Calculations on an atomically thin sheet of Bi4Sb2S9 with r²SCAN yield a me* of 0.17 m_0.
With GGA-PBEsol, we obtain for Ga2Al3P4As in Cm (remark: doubtful) a me* of 0.33 m_0.
With vdW-DF-C09, we obtain for yttrium niobate in #4 a me* of 1.44 m_0.
With GGA-PBE, we obtain for ordered K0.5Rb0.5MnF3 in #225 (remark: not the ground state) a me* of 0.49 m_0.
With DFT-LDA, we obtain for an atomically thin sheet of gallium(II) sulfide in #186 (layer count 2) a me* of 0.47 m_0.
With WC, we obtain for Ca6N2SbAs in #225 a me* of 0.19 m_0.
Calculations on NaKH2SeS in #6 with GGA-PBE yield a me* of 0.37 m_0.
Calculations on ordered CsBr0.5Cl0.5 in #123 with GGA-PBE yield a me* of 0.32 m_0.
Calculations on a sheet of alpha-HgI2 in P42/nmc (3 layers) with r2SCAN+D3(BJ) yield a me* of 0.26 m_0.
Calculations on rhombohedral LaGaO3 in #167 with r²SCAN yield a me* of 0.48 m_0.
Calculations on Sn8Se3S5 in Cm with rev-vdW-DF2 yield a me* of 0.22 m_0.
Calculations on Sn2TlCs3Cl12 in #115 with r2SCAN+rVV10 yield a me* of 0.51 m_0.
With PBE+D3, we obtain for Sb2STe2 in #160 (remark: doubtful) a me* of 0.10 m_0.
Calculations on magnesium cobalt sulfide in #227 with GGA-PBEsol yield a me* of 0.62 m_0.
Calculations on MgTaNbO6 in P-421m with vdW-DF-cx yield a me* of 2.01 m_0.
Calculations on ordered BaAg2Hf0.5Zr0.5O4 in #2 with GGA-PBEsol yield a me* of 0.52 m_0.